Calculated properties

compound	space group	system	theory	bulk modulus K [GPa]
BaGa2PbZn	Imm2	-	PET-OMAD-S (machine-learned potential)	45
C4H12Br2CuN20	P4nc	on the lattice of C4H12Cl2CuN20	rVV10	30
Cu2GeS2Se	Cc	-	PBEsol	79
CdGeI4	C2/m	-	BEEF-vdW	11